| crystal | space group | system | theory | remark | result |
|---|---|---|---|---|---|
| beta-gallia | C2/m | hydrogen in an interstitial position complexed with an oxygen interstitial, net spin 1 μB at charge 0 and 0 μB at charge -1, in a metastable form at charge 0 | HSE06 | one charge is never the lowest (negative U); the carrier changes its orbital on the way; the host also self-traps holes; from an extrapolated curve; such barriers missed their lab check, and real ones can be far lower | height of the crossing point above the initial-state minimum in the configuration coordinate diagram, hole capture at q = -1 0.01 eV |
| zinc-blende GaP | F-43m | Nb on Ga's site, net spin 1 μB at charge +1 and 2 μB at charge 0 | r2SCAN | such barriers missed their lab check, and real ones can be far lower | height of the crossing point above the initial-state minimum in the configuration coordinate diagram, hole capture at q = 0 0.10 eV; Marcus barrier for hole capture in charge state 0 0.09 eV |
| alpha-aluminium oxide | R$\bar{3}$c | tin incorporated on the aluminum sublattice, net spin 0 μB at charge +1 and 1 μB at charge 0 | HSE06 | one charge is never the lowest (negative U); from an extrapolated curve; such barriers missed their lab check, and real ones can be far lower | ΔE$_{b}$ for electron capture, q = +1 (classical, from potential energy curves along the configuration coordinate) 0.03 eV |
| gallium(III) arsenide | - | ruthenium in an interstitial position, net spin 1 μB at charge +1 and 2 μB at charge 0 | r2SCAN | the carrier changes its orbital on the way; from an extrapolated curve; such barriers missed their lab check, and real ones can be far lower | height of the crossing point above the initial-state minimum in the configuration coordinate diagram, hole capture at q = 0 0.08 eV |